rev-vdW-DF2//r²SCAN+rVV10 gives the reaction O-H* + Ru(EtCp)2 → O-Ru(EtCp)* + EtCpH (Ru(EtCp)2 = bis(ethylcyclopentadienyl)ruthenium) at a full inhibitor layer of tris(dimethylamino)(methyl)silane (bound by SiMe(NMe2)3 + H* → SiC5H15N2* + C2H7N; 0.7 per nm²) on methylated amorphous SiO₂ with 2.8 × 10¹⁴ Si-CH₃/cm² and 1.4 × 10¹⁴ OH/cm² (SiOCH model) (simulation cell cross-section 1.45 nm²) (remark: not checked against measurements; one patch of a glass that a learned potential made; the slab may have a lower form) an ETS relative to the separated reactants of 1.77 eV, an Ea from the adsorbed state of 2.41 eV, a ΔETS, inhibited minus uninhibited surface, each at its best site of 0.57 eV, a reaction energy before product desorption, relative to the separated reactants of 1.01 eV and a ΔEr for non-interacting reactants going to non-interacting products of 2.48 eV.